Simulation summary

formula, system, functional, remark, initial-state Zn 1s core-level shift (CLS) from the mean Zn binding energy in the defect-free film [eV], initial-state zinc 1s core-electron binding energy minus that of the same atom without the defect [eV]
amorphous Ga-Zn oxide (Ga:Zn = 1:5), "Zn atom (bonded to 4 O; 3.44 Å from the defect) at an O vacancy (charge +2; the missing O was bonded to 1 Ga and 3 Zn; nearest metals Zn at 2.3 Å, Zn at 2.4 Å, Zn at 2.5 Å, Ga at 3.1 Å and Zn at 3.4 Å)", r²SCAN, "not checked against measurements; a learned potential made the glass; includes a lasting rearrangement of the glass; without the cell's charged background, about 0.2 eV higher per unit of positive charge; with the core hole its sign may differ", 0.02, -0.01